Simulation summary

- clean W(110), WCl5 adsorbed on a full inhibitor layer of acetylacetone (enol) (bound by Hacac → C5H7O2* + ½ H2; 2.7 per nm²), less one molecule per cell,, cell footprint 1.48 nm²: transition-state theory on rev-vdW-DF2//r2SCAN+rVV10 (remark: not checked against measurements; with estimated vibrations) Arrhenius E_a for molecular desorption at 400 °C 5.49 eV, log10 of the molecular desorption rate constant in s⁻¹ at 250 °C -35.3, log10 of the molecular desorption rate constant in s⁻¹ at 400 °C -23.5, log10 of the molecular desorption rate constant in s⁻¹ at 550 °C -16.1
- Ru (hcp)/TaC (rock salt, 4 atomic layers)/Ru (hcp) stack in the (0001)/(001)/(0001) orientation, written from the bottom layer up, lattice-matched with 5:3:5 surface cells, strains up to 2.5%, close-packed rows misoriented by 14° at the lower interface and 14° at the upper: r2SCAN (remark: this method missed its lab check; an idealized interface; a lower structure may exist) work of adhesion between the TaC and the upper Ru 3.10 J m⁻²